Calculated properties

formula & space group & theory & mean Bader charge on lanthanum atoms [e] & mean Bader charge on yttrium atoms [e] & mean Bader charge on nickel atoms [e] & mean Bader charge on iridium atoms [e] \\
\hline
orthorhombic LaYNiIr & Amm2 & DFT-r2SCAN & 1.27 & 1.61 & -1.02 & -1.86 \\